Calculated properties

- Cu (Fm3̄m, cubic), Zn_Cu–F_Cu defect pair, 108 atoms in the defect-free supercell: DFT (r2SCAN) (remark: not checked against measurements; only an order of magnitude, with no vibrational entropy) log10 of the equilibrium pairing constant (the pairs' concentration over the product of the lone atoms', all per host atom, in dilute solution at 100 °C) 1.7, log10 of the equilibrium pairing constant (the pairs' concentration over the product of the lone atoms', all per host atom, in dilute solution at 400 °C) 1.2
- Mo (Im3̄m, cubic), interstitial-substitutional B-F pair, with F replacing Mo and displaced from the ideal lattice site,, 108 atoms in the defect-free supercell: RPBE on rescaled r2SCAN geometries (remark: not checked against measurements; may include binding to the vacancy beside F; the interaction reaches far, so further shells and periodic images may matter; only an order of magnitude, with no vibrational entropy) log10 of the equilibrium pairing constant (the pairs' concentration over the product of the lone atoms', all per host atom, in dilute solution at 100 °C) 22.6, log10 of the equilibrium pairing constant (the pairs' concentration over the product of the lone atoms', all per host atom, in dilute solution at 400 °C) 12.4